* cubic ScHfCuGa (F-43m, no. 216): DFT (PBEsol) average DOS within approximately ±0.2 eV of the Fermi level 0.986 states/eV per atom, mean Fermi velocity ⟨v_F⟩ 1.977 10⁵ m/s, spin polarization P close to the Fermi level -4.88 %, Hill shear modulus 44.65 GPa, Hill-averaged Young's modulus 118.6 GPa, C11 146.2 GPa